DFT results

| compound | symmetry | case | method | remark | result |
|---|---|---|---|---|---|
| ferroelectric o-phase (Pca21) Hf0.5Zr0.5O2 (001) layer between two grounded Ti-terminated TiN (111) contacts | - | 8-cation-layer single-domain film, chemically ordered alloy, rock-salt TiN electrodes strained to match it, abrupt interfaces, polarization relative to cubic fluorite, O-enriched top interface (1/6 atom added per outermost cation), polarized toward the bottom electrode | RPBE on r²SCAN+rVV10 geometries | the same calculation in HSE06 missed its lab check; the film became distorted at an interface | n-type Schottky barrier with polarisation pointing away from the interface 0.69 eV; n-type Schottky barrier with polarisation pointing towards the interface 0.47 eV; hole Schottky barrier height with polarization pointing away from the interface 3.44 eV; hole Schottky barrier height with polarization pointing toward the interface 3.66 eV |
| amorphous MoO3 with 4.1 OH per nm² (a model of molybdenum's native oxide) | - | HfCl4 adsorbed on a full inhibitor layer of (dimethylamino)trimethylsilane (bound by SiMe3(NMe2) + H* → SiC3H9* + C2H7N; 2.7 per nm²), less one molecule per cell,, 1.46 nm² cell | r²SCAN+rVV10 | not checked against measurements; one patch of a glass that a learned potential made | molecular adsorption energy (negative if bound) -1.18 eV |
| gaseous TaHCl3 | - | name: trichlorohydridotantalum | ωB97X-D3(BJ) | - | least positive Hirshfeld spin population of any chlorine atom 0.04; maximum Hirshfeld spin population on a single Cl atom 0.08 |
| α-Al2O3 | R-3c | Zr on Al's site, charge -1, spin 1, about C3 symmetry | r²SCAN on HSE06 geometries | - | combined contribution of all aluminum atoms to the net spin magnetisation 0.10 electrons; combined contribution of all oxygen atoms to the net spin magnetisation 0.58 electrons; combined contribution of all zirconium atoms to the net spin magnetisation 1.32 electrons |
| beta-Ga2O3 | C2/m, monoclinic | N-vacancy pair (N_O–Va_Ga), charge -1, spin 1/2, on the Ga site with 4 O at a mean 1.84 Å and the O site with 3 Ga at a mean 1.87 Å, about C1 symmetry, nucleus: Ga with 6 O at 1.89 to 2.14 Å, 4.28 Å from the atom with the most spin | DD-PBE0 on HSE06 geometries | this charge is never the stable one | CQ(⁶⁹Ga) 26.8 MHz; spin density integrated over the atom's Voronoi cell 0.001 electrons |
| one Ca atom on a substrate-free 1H-MoSe2 single layer with an isolated Se vacancy in the upper atomic plane of Se | - | adatom arriving from the upper side, at its relaxed position, 80-atom periodic layer | HSE06+rVV10 on r²SCAN+rVV10 geometries | - | highest occupied level relative to vacuum on the atom side -5.08 eV; LUMO energy relative to the vacuum level on the atom's side -3.62 eV |
| H at an interstitial site in low-density amorphous InGaZnO4, ρ = 5.24 g cm⁻³ | - | averaged across sites | HSE06 (relaxed in HSE06) + transition-state theory with r²SCAN prefactors | a learned potential made the glass; not checked against measurements; in r2SCAN it would probably ionise first at some sites | log10 of the hop rate (s⁻¹) for the lowest-barrier H jump between metal atoms, charge state -1, 100 °C 3.5; log10 of the hop rate (s⁻¹) for the lowest-barrier H jump between metal atoms, charge state -1, 250 °C 6.2; log10 of the hop rate (s⁻¹) for the lowest-barrier H jump between metal atoms, charge state -1, 400 °C 7.7 |
| Si(001)-(2×1):H with rebonded SB steps | - | reaction SiH4(g) + H* → SiH3* + H2(g) (exchange with a surface group; the molecule's Si atom gives one of its own H atoms to the leaving group, and takes the surface's) at a surface Si atom that is rebonded to a step, A = 4.73 nm² per surface cell | transition-state theory on HSE06-D3(BJ)//r²SCAN+rVV10 | not checked against measurements | log10 of the rate in s⁻¹ per unoccupied site for gas-phase reactant at 1 Torr crossing the barrier at 400 °C -10.1; log10 of the rate in s⁻¹ per unoccupied site for gas-phase reactant at 1 Torr crossing the barrier at 600 °C -6.5; log10 of the rate in s⁻¹ per unoccupied site for gas-phase reactant at 1 Torr crossing the barrier at 800 °C -4.3; log10 of the rate in s⁻¹ per unoccupied site for gas-phase reactant at 1 Torr crossing the barrier at 1000 °C -2.7; log10[k(400 °C)/s⁻¹], starting from the adsorbed state -3.4; log10[k(600 °C)/s⁻¹], starting from the adsorbed state 0.5 |
| amorphous In-Ga-Zn oxide (In:Ga:Zn = 1:4:1) | - | Ga atom (bonded to 5 O; to 4 O without the defect; 1.83 Å from the defect) at an O vacancy (charge +2; the missing O was bonded to 3 Ga; nearest metals Ga at 1.8 Å, Ga at 2.1 Å, Ga at 2.3 Å, In at 2.8 Å and Ga at 3.3 Å) | r²SCAN | such values missed their lab check; a learned potential made the glass; includes a lasting rearrangement of the glass | C_Q (e²qQ/h) of ⁷¹Ga -13.0 MHz; quadrupolar asymmetry parameter ηQ 0.84 |
| breaking of the Sc-O bond in a cluster model of Sc2O3, Sc(OH)2(H2O)-OSc(OH)2(H2O), on reaction with F⁻ in the aqueous phase | - | 3 additional explicit waters, etchant concentration 1 mol/L, via initial coordination of the entering group to the metal | LC-ωPBE-D3(BJ)/SMD//B3LYP-D4 | this method missed its lab check; the change with temperature is unreliable; the metal has fewer neighbors than in many solids, so may react far more easily than its film; the metal may hold too few waters; ωB97M-V's barriers on metals are below measured ones; forms with a further bridge, which can be much lower, were left out | lg(k/s⁻¹) per bond from Eyring theory at 80 °C and c(etchant) = 1 mol/L 5.9 |
| monoclinic ZrO2 | P2_1/c, monoclinic | Ge-F pair (Ge_Zr–F_i), in the q = -3 charge state | r²SCAN | such values missed their lab check, which had only other elements | Zr 3d binding energy shift relative to defect-free bulk in the initial-state approximation (single atom 2.7 Å from the defect centre) -0.11 eV; Zr 3d binding energy shift relative to defect-free bulk in the initial-state approximation (single atom 2.9 Å from the defect centre) -0.51 eV; Zr 3d binding energy shift from the defect-free crystal in the initial-state approximation, for one atom 3.9 Å from the defect centre (lower value of 2 site types at this distance) -0.71 eV; initial-state ΔEB(Zr 3d) w.r.t. perfect crystal (one atom at r = 3.9 Å from defect center, higher-valued of 2 site types at this r) -0.41 eV |
| In-Zn-O in the amorphous phase (In:Zn at. ratio 2:1) | - | O atom (neighbours In at 2.09 Å (which has 4 O), In at 2.15 Å (6 O), In at 2.16 Å (3 O); 2.3 Å from the defect) at an O vacancy (charge 0; the missing O was bonded to 2 In and 2 Zn; nearest metals In at 1.7 Å, Zn at 2.2 Å, In at 2.4 Å, Zn at 2.6 Å and Zn at 3.3 Å) | r²SCAN | not checked against measurements; a learned potential made the glass; with the core hole its sign may differ | initial-state O 1s core-level binding energy shift relative to the O average in the defect-free film 0.28 eV; O 1s binding energy shift in the initial-state approximation, relative to the same atom without the defect 0.38 eV |
| bare W(110) | - | full inhibitor layer of iodoethane (bound by EtI → C2H4* + I* + ½ H2), 1.48 nm² cell, 2.7 molecules per nm² | RPBE//r²SCAN+rVV10 | r2SCAN+rVV10 missed its lab check on layers' densities and losses; the first product reacted further | mean reaction energy per molecule -1.44 eV; energy change on re-adsorption of the most loosely bound inhibitor molecule -0.93 eV |
| TaAs | I4_1md, tetragonal | freestanding 1.8-nm-thick (112)-oriented thin film, 16-atomic-layer slab, asymmetrically terminated, topmost layer Ta | PBEsol on rescaled r²SCAN geometries | functionals differ widely on its moments | largest atomic moment, m_max 0.00 μ_B |
| the gas-phase dissociation Al(C5Me5)Me2 → AlMe2 + C5Me5 | - | - | B2GP-PLYP-D3(BJ)//ωB97X-D3(BJ) | not checked against measurements | D_0 3.29 eV |
| reaction Ni(iPr-amd)2* → Ni(CH3CH(CH3)NC(CH2)NCH(CH3)CH3)(iPr-amd)* + H* on Ni/Si-terminated NiSi(111) precovered with 2.6 Si per nm² | - | 1.54 nm² cell, iPr-amd: N,N'-diisopropylacetamidinate | harmonic transition-state theory on RPBE//rev-vdW-DF2 | the surface itself rearranges; the layer rearranges into a higher form than its reference, and a lower one may exist; may be too fast, as any rise to the separated fragments isn't counted | log10 kf(200 °C) in s⁻¹ -12.1; log10 kf(300 °C) in s⁻¹ -7.8; log10 kf(400 °C) in s⁻¹ -4.7 |
| amorphous In-Ga-Zn-O (In:Ga:Zn = 3:1:1) | - | In atom (bonded to 6 O at 2.11 to 2.34 Å), quenched structure 4, no defects | r²SCAN with semicore states | such values missed their lab check, which had only other elements; a learned potential made the glass; the sign means little, as η is near 1 | ¹¹⁵In nuclear quadrupole coupling constant (C_Q) -191 MHz |
| H interstitial in 2:3:1 (In:Ga:Zn) amorphous In-Ga-Zn oxide | - | +1 charge state, OH with O bonded to Ga×2 (1.91/1.98 Å) and In (2.50 Å), d(H···O) = 1.9 Å to the next O | r²SCAN | a learned potential made the glass; this method's wavenumbers just missed their lab check | O-H stretching vibration wavenumber without anharmonic correction 3395 cm^-1; O-H bond length 0.983 Å; net Bader charge of H 0.64 e |
| the asymmetric 88° grain boundary (0 -1 1)/(2 3 -1) in δ-Ni2Si | - | - | r²SCAN | not checked against measurements | grain-boundary energy γGB 0.63 J/m^2 |
| Li and Ta co-doped wurtzite AlN (4.17% and 4.17% of cation sites, respectively) | - | cell and ions relaxed to zero stress, single Al44Li2Ta2N48 SQS cell | r²SCAN+rVV10 | this method missed its lab check | thickness-extensional coupling factor squared, k_t² 9.4 % |
| gas-phase dissociative electron attachment e⁻ + AgCl(CNMe) → Ag(CNMe)⁻ (as loosely held pieces) + Cl | - | CNMe: methyl isocyanide | CCSD(T)//ωB97X-D3(BJ) | not checked against measurements | 0 K thermochemical threshold energy 3.07 eV |
| beta-Si3N4 | - | vacancy-vacancy pair (Va_N–Va_Si), charge -3, on the N site with 3 Si at 1.73 Å, atom: N with 2 Si at 1.61 to 1.62 Å, 1.9 Å from the defect | PBEsol ΔSCF on r²SCAN geometries | such values missed their lab check | N 1s XPS chemical shift vs. the equivalent site in the defect-free crystal -3.90 eV; N 1s BE shift referenced to the mean over N sites in the pristine host -3.80 eV |
| amorphous SiO2 with 4.1 OH/nm² | - | reaction [C5H13O2Si]* + Mo(PhEt)2 → [C5H13O2Si]Mo(PhEt)* + PhEt (Mo(PhEt)2 = bis(ethylbenzene)molybdenum) at a full inhibitor layer of trimethoxy(propyl)silane (bound by Si(nPr)(OMe)3 + H* → SiC5H13O2* + CH4O; 2.8 per nm²), A = 1.45 nm² per cell | rev-vdW-DF2//r²SCAN+rVV10 | not checked against measurements; from a constrained structure, not a true saddle; one patch of a glass that a learned potential made; the slab has a lower form | apparent barrier (transition state vs. separated reactants) 2.26 eV; ETS − EIS, with the adsorbed state as initial state (IS) 2.88 eV |
| ullmannite-type PdSbS | P2_13, cubic | relaxed using the r2SCAN functional | PBEsol | - | Fermi velocity averaged over the Fermi surface 3.88 ×10⁵ m/s |
| ferroelectric LiTaO3 | R3c | H on O's site | DD-RSH-CAM | this method missed its lab check | (0/+) level relative to the valence band maximum 5.72 eV; donor ionization energy (0/+) 0.90 eV |
| an isolated pair of neutral H and Ag atoms | - | lowest electronic state found, spin-unrestricted | scalar-relativistic r²SCAN | - | number of excess majority-spin electrons at a distance of 0.05 Å 0.00; number of excess majority-spin electrons at a distance of 0.07 Å 0.00; number of excess majority-spin electrons at a distance of 0.1 Å 0.00; number of excess majority-spin electrons at a distance of 0.125 Å 0.00; number of excess majority-spin electrons at a distance of 0.15 Å 0.00; number of excess majority-spin electrons at a distance of 0.2 Å 0.00 |
| Ti(C6H6)2/AlH(CH3)2 thermal ALD process for TiAl on Al-terminated γ-TiAl(110) | - | doses: 10 Pa for 2 s then 100 Pa for 10 s, with 5 s purges | a mean-field microkinetic model on optB88-vdW//rev-vdW-DF2 (worse than guessing on published processes) | this model missed its lab check; the model has no sink for the precursor's carbon, so any that stays limits growth; saturation is unsure, as dense layers rebuild the surface; no growth of TiAl, with solid TiC favoured; that may be false, as this functional puts deposition too far uphill; not yet steady; the lack of growth may be false, as a ligand can't leave in the model | net Al loading per cycle at T = 200 °C 0.00 atoms/nm²; net Ti loading per cycle at T = 200 °C 0.00 atoms/nm² |
| amorphous In-Ga-Zn oxide (In:Ga:Zn = 3:1:2) | - | O atom (bonded to 3 In at 2.03 to 2.08 Å), defect-free, quenched sample 3 | HSE06 on r²SCAN geometries | such values missed their lab check; a learned potential made the glass | C_Q(¹⁷O) 5.21 MHz |
| an isolated pair of neutral Mg and Ir atoms | - | lowest electronic state found, relative to the separate atoms | scalar-relativistic ωB97M-V | not checked against measurements; lacks spin-orbit coupling, which matters here | interaction energy at a separation of 1.5 Å 11.78 eV; interaction energy at a separation of 1.6 Å 7.399 eV; interaction energy at a separation of 1.8 Å 2.115 eV; interaction energy at a separation of 2 Å -0.099 eV; interaction energy at a separation of 2.2 Å -0.841 eV |
| bare Ru(0001) surface | - | C atom (bonded to 3 H and C; one of 3 alike) of intact adsorbed tBuCOOH, adsorbed at an areal density of 0.99/nm² | PBEsol ΔSCF on r²SCAN+rVV10 geometries | its lab check passed, but had no case like this; the hole is probably overscreened in this small cell; a charge-transfer final state, so the main line may lie higher | binding energy Eb of the carbon 1s level with respect to the Fermi energy after calibration to one experimental line 285.50 eV |
| cubic GaSb | - | Zn at the Ga position, in the q = -1 charge state | HSE06 | - | distance between Zn and its 4 nearest Sb neighbours 2.62 Å; Zn–Sb bond-stretching force constant (4 nearest Sb neighbours) 4.4 eV/Å² |
| gas-phase ion-pair formation e⁻ + TeH(tBu) → Te(tBu)⁺ + H⁻ + e⁻ | - | - | CCSD(T)//ωB97X-D3(BJ) | not checked against measurements | 0 K thermochemical threshold energy 9.98 eV |